Computed values

HSEsol predicts that Ag2CdPbTe4 [#121] has a bulk modulus of 44 GPa.